Relaxed structures from a DFT study of H2O2 adsorbed on Rh(111) precovered with 1.9 acac per nm²

They can include metastable forms and reference structures, such as a clean host or a free molecule. Learned potentials proposed many of the starting structures, and made any amorphous part.

A slab (C15H23O8Rh100), relaxed in rev-vdW-DF2 with the first 50 atoms held:
146
Lattice="13.4753 0 0 -6.7377 11.67 0 0 0 25" pbc="T T F"
Rh 0 1.556 6
Rh 2.695 1.556 6
Rh 5.39 1.556 6
Rh 8.085 1.556 6
Rh 10.78 1.556 6
Rh -1.347 3.89 6
Rh 1.348 3.89 6
Rh 4.043 3.89 6
Rh 6.738 3.89 6
Rh 9.433 3.89 6
Rh -2.695 6.224 6
Rh 0 6.224 6
Rh 2.695 6.224 6
Rh 5.39 6.224 6
Rh 8.085 6.224 6
Rh -4.043 8.558 6
Rh -1.347 8.558 6
Rh 1.348 8.558 6
Rh 4.043 8.558 6
Rh 6.738 8.558 6
Rh -5.39 10.892 6
Rh -2.695 10.892 6
Rh 0 10.892 6
Rh 2.695 10.892 6
Rh 5.39 10.892 6
Rh 1.348 0.778 8.2
Rh 4.043 0.778 8.2
Rh 6.738 0.778 8.2
Rh 9.433 0.778 8.2
Rh 12.128 0.778 8.2
Rh 0 3.112 8.2
Rh 2.695 3.112 8.2
Rh 5.39 3.112 8.2
Rh 8.085 3.112 8.2
Rh 10.78 3.112 8.2
Rh -1.347 5.446 8.2
Rh 1.348 5.446 8.2
Rh 4.043 5.446 8.2
Rh 6.738 5.446 8.2
Rh 9.433 5.446 8.2
Rh -2.695 7.78 8.2
Rh 0 7.78 8.2
Rh 2.695 7.78 8.2
Rh 5.39 7.78 8.2
Rh 8.085 7.78 8.2
Rh -4.043 10.114 8.2
Rh -1.347 10.114 8.2
Rh 1.348 10.114 8.2
Rh 4.043 10.114 8.2
Rh 6.738 10.114 8.2
Rh -1.348 2.337 10.347
Rh 2.697 4.677 10.329
Rh -5.384 9.325 10.349
Rh -2.689 9.334 10.348
Rh -6.734 11.665 10.347
Rh 10.788 0.014 10.429
Rh 1.369 2.324 10.379
Rh 4.043 2.346 10.359
Rh 6.723 2.33 10.394
Rh 9.405 2.314 10.379
Rh 8.085 4.649 10.404
Rh -0.003 4.687 10.358
Rh 5.395 4.684 10.409
Rh 10.771 4.665 10.352
Rh -4.02 6.986 10.385
Rh -1.351 7.002 10.372
Rh 1.345 6.996 10.408
Rh 4.038 7.011 10.389
Rh 6.735 6.99 10.359
Rh 0.009 9.341 10.379
Rh 2.716 9.321 10.388
Rh 5.391 9.337 10.36
Rh -4.054 11.644 10.409
Rh -1.35 11.667 10.358
Rh 1.338 11.651 10.375
Rh 0.016 1.579 12.499
Rh 5.348 1.638 12.496
Rh -1.34 3.882 12.52
Rh 1.302 3.872 12.489
Rh 3.991 3.921 12.533
Rh 9.384 3.861 12.541
Rh 8.107 6.254 12.511
Rh -4.022 8.567 12.517
Rh -1.357 8.559 12.506
Rh 1.354 8.556 12.528
Rh 6.762 8.561 12.532
Rh 2.697 10.884 12.518
Rh 8.019 1.531 12.568
Rh 2.698 1.58 12.585
Rh 10.753 1.58 12.6
Rh 6.736 3.945 12.59
Rh -0.014 6.222 12.597
Rh 2.661 6.198 12.57
Rh 5.418 6.298 12.57
Rh -5.417 10.89 12.592
Rh -2.717 10.873 12.615
Rh 5.394 10.985 12.558
Rh -2.7 6.209 12.74
Rh 4.046 8.596 12.746
Rh -0.02 10.856 12.691
O 10.324 2.929 14.245
O 3.209 4.904 14.156
O 4.285 1.339 14.272
O 6.684 10.607 14.262
O 7.35 1.286 14.522
C -2.075 3.78 14.474
O 6.75 4.023 14.534
C 6.454 9.249 14.476
C 4.403 0.014 14.572
H 3.994 5.343 14.604
O -0.38 6.251 14.627
O 5.133 6.59 14.636
C -2.553 5.184 14.652
C 4.995 8.994 14.656
C -0.986 11.082 14.665
C 0.34 11.668 14.723
H 6.901 3.101 14.845
C -1.675 6.298 14.865
C 4.444 7.695 14.889
H 9.925 5.258 15.109
H 4.456 9.832 15.117
H 2.389 11.119 15.097
H -0.767 2.212 15.179
H -5.031 8.789 15.162
H -1.021 10.105 15.153
H -1.793 8.389 15.328
H -4.359 11.532 15.313
H 2.508 6.848 15.434
C -1.07 3.232 15.463
H -0.18 3.874 15.512
H 7.22 7.537 15.547
C 7.403 8.618 15.473
H 1.198 9.846 15.543
C 1.388 10.927 15.523
C -3.343 11.231 15.606
C -2.132 7.431 15.746
H -3.32 10.143 15.743
C 3.263 7.55 15.816
H -3.223 7.45 15.861
H 2.791 8.52 16.007
H -1.538 3.187 16.464
H 7.252 9.082 16.466
H 3.638 0.044 16.57
H 1.387 11.319 16.556
H -1.665 7.309 16.738
H 3.64 7.149 16.773

A slab (C15H23O8Rh100), relaxed in rev-vdW-DF2 with the first 50 atoms held:
146
Lattice="13.4753 0 0 -6.7377 11.67 0 0 0 25" pbc="T T F"
Rh 0 1.556 6
Rh 2.695 1.556 6
Rh 5.39 1.556 6
Rh 8.085 1.556 6
Rh 10.78 1.556 6
Rh -1.347 3.89 6
Rh 1.348 3.89 6
Rh 4.043 3.89 6
Rh 6.738 3.89 6
Rh 9.433 3.89 6
Rh -2.695 6.224 6
Rh 0 6.224 6
Rh 2.695 6.224 6
Rh 5.39 6.224 6
Rh 8.085 6.224 6
Rh -4.043 8.558 6
Rh -1.347 8.558 6
Rh 1.348 8.558 6
Rh 4.043 8.558 6
Rh 6.738 8.558 6
Rh -5.39 10.892 6
Rh -2.695 10.892 6
Rh 0 10.892 6
Rh 2.695 10.892 6
Rh 5.39 10.892 6
Rh 1.348 0.778 8.2
Rh 4.043 0.778 8.2
Rh 6.738 0.778 8.2
Rh 9.433 0.778 8.2
Rh 12.128 0.778 8.2
Rh 0 3.112 8.2
Rh 2.695 3.112 8.2
Rh 5.39 3.112 8.2
Rh 8.085 3.112 8.2
Rh 10.78 3.112 8.2
Rh -1.347 5.446 8.2
Rh 1.348 5.446 8.2
Rh 4.043 5.446 8.2
Rh 6.738 5.446 8.2
Rh 9.433 5.446 8.2
Rh -2.695 7.78 8.2
Rh 0 7.78 8.2
Rh 2.695 7.78 8.2
Rh 5.39 7.78 8.2
Rh 8.085 7.78 8.2
Rh -4.043 10.114 8.2
Rh -1.347 10.114 8.2
Rh 1.348 10.114 8.2
Rh 4.043 10.114 8.2
Rh 6.738 10.114 8.2
Rh 10.795 0.003 10.341
Rh 0.004 4.675 10.346
Rh 6.739 6.997 10.342
Rh -5.387 9.337 10.344
Rh 2.691 9.336 10.344
Rh 0.03 0.01 10.405
Rh 2.709 0.002 10.351
Rh 8.09 0.004 10.405
Rh 1.34 2.333 10.375
Rh 4.052 2.34 10.369
Rh 6.735 2.314 10.389
Rh 9.441 2.316 10.408
Rh 12.128 2.33 10.363
Rh 8.08 4.65 10.358
Rh 2.722 4.665 10.389
Rh 5.393 4.665 10.363
Rh 10.772 4.67 10.378
Rh -1.362 6.998 10.367
Rh 1.354 7.023 10.387
Rh 4.056 7.029 10.423
Rh 9.419 6.971 10.399
Rh -2.698 9.328 10.35
Rh -0.025 9.326 10.376
Rh 5.397 9.347 10.351
Rh -1.341 11.66 10.442
Rh 2.678 1.593 12.497
Rh -1.332 3.916 12.505
Rh 1.35 3.915 12.519
Rh 9.43 3.88 12.513
Rh 0.012 6.204 12.507
Rh 2.684 6.237 12.527
Rh 5.38 6.308 12.545
Rh -4.078 8.543 12.529
Rh 6.733 8.59 12.485
Rh 2.71 10.883 12.469
Rh 8.095 1.541 12.609
Rh 0.017 1.577 12.593
Rh 5.387 1.564 12.569
Rh 6.756 3.893 12.572
Rh -2.738 6.193 12.589
Rh 8.037 6.227 12.585
Rh -1.414 8.511 12.648
Rh 1.297 8.54 12.582
Rh 4.022 8.589 12.606
Rh -0.016 10.836 12.577
Rh -5.359 10.891 12.588
Rh -2.714 10.938 12.551
Rh 5.428 10.888 12.55
Rh 10.811 1.567 12.662
Rh 4.053 3.908 12.729
O 0.722 9.738 14.231
O 6.552 5.983 14.253
O 3.555 10.088 14.261
O -3.878 10.518 14.283
C 6.388 4.626 14.521
C -3.685 9.164 14.501
C 4.641 10.924 14.501
C 10.945 0.676 14.632
O 7.974 1.203 14.555
O -0.325 1.653 14.621
O 5.207 1.877 14.599
O -2.54 6.427 14.627
C -2.239 8.816 14.639
H 1.517 10.186 14.602
C 4.939 4.278 14.674
H 7.03 1.339 14.798
C 11.857 1.762 14.835
C 4.438 2.94 14.811
C -1.79 7.473 14.874
H 9.93 0.812 15.033
H 2.626 1.807 15.144
H 4.332 5.072 15.131
H -1.607 9.611 15.057
H -1.652 3.904 15.171
H 7.784 8.748 15.186
H 8.377 4.513 15.327
H -0.015 6.328 15.29
H 5.769 9.305 15.349
C -4.654 8.563 15.493
C 5.58 10.37 15.545
C 3.166 2.668 15.574
C 11.412 2.978 15.607
H 2.497 3.538 15.595
C 7.361 4.177 15.588
H 8.976 7.48 15.579
H 6.529 10.924 15.559
H 7.372 3.091 15.717
H 10.318 3.051 15.653
C -0.55 7.207 15.685
H 0.12 8.074 15.704
H 7.076 4.655 16.544
H -4.494 9.036 16.481
H 5.102 10.456 16.54
H 3.438 2.393 16.61
H -1.665 2.893 16.634
H -0.871 6.965 16.714

A slab (C15H23O8Rh100), relaxed in rev-vdW-DF2 with the first 50 atoms held:
146
Lattice="13.4753 0 0 -6.7377 11.67 0 0 0 25" pbc="T T F"
Rh 0 1.556 6
Rh 2.695 1.556 6
Rh 5.39 1.556 6
Rh 8.085 1.556 6
Rh 10.78 1.556 6
Rh -1.347 3.89 6
Rh 1.348 3.89 6
Rh 4.043 3.89 6
Rh 6.738 3.89 6
Rh 9.433 3.89 6
Rh -2.695 6.224 6
Rh 0 6.224 6
Rh 2.695 6.224 6
Rh 5.39 6.224 6
Rh 8.085 6.224 6
Rh -4.043 8.558 6
Rh -1.347 8.558 6
Rh 1.348 8.558 6
Rh 4.043 8.558 6
Rh 6.738 8.558 6
Rh -5.39 10.892 6
Rh -2.695 10.892 6
Rh 0 10.892 6
Rh 2.695 10.892 6
Rh 5.39 10.892 6
Rh 1.348 0.778 8.2
Rh 4.043 0.778 8.2
Rh 6.738 0.778 8.2
Rh 9.433 0.778 8.2
Rh 12.128 0.778 8.2
Rh 0 3.112 8.2
Rh 2.695 3.112 8.2
Rh 5.39 3.112 8.2
Rh 8.085 3.112 8.2
Rh 10.78 3.112 8.2
Rh -1.347 5.446 8.2
Rh 1.348 5.446 8.2
Rh 4.043 5.446 8.2
Rh 6.738 5.446 8.2
Rh 9.433 5.446 8.2
Rh -2.695 7.78 8.2
Rh 0 7.78 8.2
Rh 2.695 7.78 8.2
Rh 5.39 7.78 8.2
Rh 8.085 7.78 8.2
Rh -4.043 10.114 8.2
Rh -1.347 10.114 8.2
Rh 1.348 10.114 8.2
Rh 4.043 10.114 8.2
Rh 6.738 10.114 8.2
Rh 1.354 2.335 10.341
Rh 2.704 4.667 10.347
Rh 4.045 7.001 10.345
Rh 9.422 6.994 10.341
Rh -5.392 9.337 10.342
Rh 0.002 0.001 10.352
Rh 5.389 0.012 10.378
Rh -1.331 2.336 10.401
Rh 4.042 2.307 10.403
Rh 6.738 2.336 10.373
Rh 9.467 2.319 10.389
Rh 8.07 4.643 10.389
Rh -2.682 4.664 10.367
Rh 0.009 4.697 10.382
Rh 5.394 4.657 10.354
Rh -1.342 7.014 10.372
Rh 1.365 6.998 10.432
Rh 6.717 6.994 10.384
Rh -2.679 9.329 10.375
Rh -0.001 9.328 10.376
Rh 2.688 9.33 10.366
Rh 5.389 9.352 10.367
Rh -4.048 11.659 10.368
Rh 1.349 11.669 10.352
Rh 4.061 11.663 10.368
Rh 0.031 1.636 12.506
Rh 8.109 1.551 12.506
Rh 1.364 3.933 12.491
Rh 4.036 3.889 12.537
Rh 9.429 3.901 12.52
Rh -2.753 6.224 12.496
Rh 8.076 6.23 12.518
Rh 5.397 6.295 12.549
Rh -4.066 8.569 12.505
Rh 4.053 8.602 12.504
Rh 6.752 8.558 12.508
Rh -2.701 10.885 12.508
Rh -0.005 10.914 12.51
Rh 2.681 10.904 12.501
Rh 5.379 1.547 12.609
Rh 2.667 1.574 12.573
Rh 10.806 1.565 12.6
Rh -1.355 3.927 12.585
Rh 2.742 6.234 12.598
Rh 0.02 6.263 12.578
Rh 1.379 8.586 12.597
Rh -5.382 10.878 12.599
Rh 6.734 3.893 12.713
Rh -1.388 8.558 12.73
Rh 5.405 10.879 12.676
O 1.104 1.317 14.293
O 4.184 5.913 14.264
C 4.386 4.554 14.492
O 11.539 1.248 14.55
O 5.663 1.843 14.632
O -0.386 6.559 14.64
C -5.737 11.652 14.56
O -0.961 4.051 14.672
C 5.843 4.255 14.658
C -1.342 7.49 14.722
O 1.351 8.932 14.697
C 6.399 11.035 14.659
C 5.068 11.613 14.712
C 6.384 2.937 14.826
H -0.82 5.059 14.847
C -1.044 8.915 14.812
H -3.022 6.1 14.887
H 3.018 11.06 15.032
H 6.422 5.074 15.105
H 6.446 10.035 15.102
H 8.252 1.91 15.179
H 2.373 4.198 15.203
C 0.279 9.39 15.181
H -1.856 9.508 15.246
H -3.693 11.501 15.232
H -3.413 7.792 15.329
H 11.408 2.724 15.427
C -2.631 7.021 15.363
H 3.53 2.874 15.546
C 3.411 3.964 15.487
H 4.169 9.769 15.475
C 4.007 10.856 15.476
C -4.694 11.164 15.546
C 7.663 2.74 15.606
H 8.287 3.644 15.619
O -2.063 3.707 15.608
H -4.7 10.067 15.621
H -0.063 11.382 15.856
C 0.35 10.437 16.258
H -2.413 6.762 16.416
H 3.603 4.404 16.484
H 3.991 11.222 16.52
H -4.908 11.592 16.543
H 7.4 2.468 16.644
H 1.385 10.599 16.576
H -0.272 10.154 17.121
